First-principles data

tetragonal B2NP (100) surface (space group P-4m2, #115), slab thickness = 10.1 Å
functional: PET-OMat-S (machine-learned potential)
surface formation energy: 1.10 J/m2

Ag2ZnCl4 (space group I-4)
functional: PBEsol+U+SOC
calculated maximum gap around the Fermi energy: 2.125 eV
calculated energy of the lowest unoccupied state relative to the highest occupied state: 2.125 eV

monoclinic VNi2Te3 (space group P21/m, #11)
functional: LDA
DOS within ~0.4 eV of EF: 0.654 states/eV per atom

tetragonal Sr2ZnGa4Al3 (space group P-4m2, #115), V_Al[0] center (5-fold site), 30-atom supercell
functional: r²SCAN+rVV10
DOS within ~0.4 eV of EF: 0.304 states/eV per atom